low-density amorphous InGaZnO4 (5.53 g/cm³), Zn atom (bonded to 4 O; 3.54 Å from the defect) at interstitial H (charge -1; as H on metal; nearest metals Zn at 1.7 Å, In at 1.9 Å, Zn at 3.0 Å, Ga at 3.3 Å and Ga at 3.5 Å) / LAK on r²SCAN geometries (remark: such values missed their lab check; a learned potential made the glass; usually not the lowest form at this charge) / QCC C_Q for Zn-67 44.8 MHz